Q: What does r2SCAN+rVV10 give for FeNi(100) on top of NiSb(0001), fit 2?
A: The shortest interfacial contact distance is 2.38 angstrom and the contact potential difference V$_{CPD}$ is 0.0509 eV.

Task: estimate the r2SCAN+rVV10 result for fcc Co(100) on top of Th(100).
Answer: work of separation 3.30 J m⁻², shortest interfacial contact distance 2.81 angstrom and contact potential difference V$_{CPD}$ 0.890 eV

Q: What does r2SCAN+rVV10 with HSE06 band edges give for PbF$_2$(111) contacted by Re(0001) (remark: this method failed a lab check: a barrier's change between two metals on one substrate)?
A: The n-type SBH is 1.98 eV and the p-type SBH is 3.45 eV.

Task: estimate the r2SCAN+rVV10 result for Sb(0001) on top of ScS(100).
Answer: work of separation 0.749 J m⁻², shortest interfacial contact distance 3.03 angstrom and contact potential difference V$_{CPD}$ 1.55 eV

Task: estimate the HSE06 + spin-orbit coupling result for Ge/In$_{0.0625}$Al$_{0.9375}$As$_{0.1875}$P$_{0.8125}$, strained to GaAs (110).
Answer: valence band offset ΔE$_v$ (positive if lower in In$_{0.0625}$Al$_{0.9375}$As$_{0.1875}$P$_{0.8125}$) 1.45 eV, calculated energy gap of Ge 0.711 eV and calculated energy gap of In$_{0.0625}$Al$_{0.9375}$As$_{0.1875}$P$_{0.8125}$ 2.02 eV

Task: estimate the r2SCAN+rVV10 with HSE06 band edges result for the ZrCl$_2$(0001)/ZnO(11$\bar{2}$0) interface, fit 3.
Answer: valence band offset ΔE$_v$ (positive if lower in ZnO) 2.51 eV and conduction band offset ΔE$_c$ (positive if lower in ZnO) 1.35 eV

Task: estimate the r2SCAN+rVV10 result for P4/nmm LaOF(100) on P3121 BaZnO2(01-12).
Answer: work of separation 1.30 J m⁻², shortest interfacial contact distance 2.21 angstrom and interfacial dipole -0.731 eV

Task: estimate the r2SCAN+rVV10 result for FeRh(100) on top of AlO$_2$H(100) (remark: this method failed a lab check: work of separation).
Answer: work of separation 0.781 J m⁻²

Q: What does r2SCAN+rVV10 give for Mg(0001) on top of SrRuO$_3$(100)?
A: The work of separation is 2.55 J m⁻², the shortest interfacial contact distance is 1.93 angstrom and the contact potential difference V$_{CPD}$ is -1.07 eV.

Task: estimate the r2SCAN+rVV10 result for Au(111) on top of Bi$_2$Ti$_4$O$_{11}$(20$\bar{1}$), fit 2 (remark: this method failed a lab check: work of separation).
Answer: work of separation 0.541 J m⁻²

When Au on InAs is measured, the Schottky barrier for holes is 0.47 eV (interface Fermi level relative to valence-band maximum).
Task: estimate the r2SCAN+rVV10 with HSE06 band edges result for InAs(111)A contacted by Au(111) (remark: this method failed a lab check: a barrier's change between two metals on one substrate).
Answer: n-type SBH -0.0707 eV and p-type SBH 0.361 eV

Q: What does r2SCAN+rVV10 give for I-42d AgAlTe2(101) on Fm-3m BaF2(111), fit 2?
A: The work of separation is 0.746 J m⁻², the shortest interfacial contact distance is 1.72 angstrom and the interfacial dipole is 1.29 eV.

Task: estimate the r2SCAN+rVV10 result for TiW(111) [bcc (111)] on top of Si(111).
Answer: shortest interfacial contact distance 2.38 angstrom and interfacial dipole -0.224 eV

Q: What does r2SCAN+rVV10 with HSE06 band edges give for the RbBr(100)/HfS$_2$(0001) interface?
A: The valence band offset ΔE$_v$ (positive if lower in HfS$_2$) is 0.262 eV and the conduction band offset ΔE$_c$ (positive if lower in HfS$_2$) is 3.78 eV.

Task: estimate the r2SCAN+rVV10 result for Ni(001) deposited on TaN-terminated TaN(10$\bar{1}$1) (tungsten carbide type).
Answer: work of separation 4.04 J m⁻², adhesion work (no more than twice the surface energy of the metal) 4.04 J m⁻², wetting angle θ 67.3 degrees and interfacial separation 1.86 angstrom

Task: estimate the r2SCAN+rVV10 result for Sb(0001) deposited on TaN(001) (rock salt type).
Answer: work of separation 1.36 J m⁻², adhesion work (no more than twice the surface energy of the metal) 0.601 J m⁻², wetting angle θ 0 degrees and interfacial separation 2.69 angstrom

Q: What does r2SCAN give for the PtRe/amorphous HfSiO$_4$ interface (remark: a learned potential made the glass; this method failed a lab check: effective work function on HfO₂)?
A: The effective work function is 4.88 eV.

Q: What does r2SCAN+rVV10 with HSE06 band edges give for the As$_2$Te$_3$(001)/Ba$_2$PCl(01$\bar{1}$2) interface, fit 2?
A: The valence band offset ΔE$_v$ (positive if lower in Ba$_2$PCl) is -0.105 eV and the conduction band offset ΔE$_c$ (positive if lower in Ba$_2$PCl) is -1.26 eV.

Task: estimate the r2SCAN+rVV10 with HSE06 band edges result for the KCl(100)/YPO$_4$(110) interface, fit 2.
Answer: valence band offset ΔE$_v$ (positive if lower in YPO$_4$) 0.249 eV and conduction band offset ΔE$_c$ (positive if lower in YPO$_4$) -1.03 eV

Q: What does r2SCAN+rVV10 with HSE06 band edges give for the RbF(100)/tetragonal BaTiO$_3$(100) interface?
A: The valence band offset ΔE$_v$ (positive if lower in BaTiO$_3$) is -2.60 eV and the conduction band offset ΔE$_c$ (positive if lower in BaTiO$_3$) is 1.86 eV.

Task: estimate the r2SCAN+rVV10 result for HfSe$_3$(10$\bar{1}$) on top of cubic CdS(110).
Answer: work of separation 0.373 J m⁻², shortest interfacial contact distance 2.75 angstrom and interfacial dipole -0.0349 eV

Q: What does r2SCAN+rVV10 give for BaTe(100) on top of ScBO$_3$(10$\bar{1}$4)?
A: The work of separation is 0.703 J m⁻², the shortest interfacial contact distance is 2.69 angstrom and the interfacial dipole is -0.432 eV.

Task: estimate the r2SCAN+rVV10 with HSE06 band edges result for R-3 BaSnF6(01-12) on Pnma P2O5(100).
Answer: valence band offset ΔE$_v$ (positive if lower in P$_2$O$_5$) -0.233 eV and conduction band offset ΔE$_c$ (positive if lower in P$_2$O$_5$) -0.0887 eV

Q: What does a dielectric-dependent hybrid + spin-orbit coupling give for LaInO$_3$/KTa$_x$Nb$_{1-x}$O$_3$ (x = 0.75), strained to PrScO$_3$ (001) (remark: this method failed a lab check: barrier for electrons)?
A: The conduction band offset ΔE$_c$ (positive if lower in LaInO$_3$) is -1.59 eV.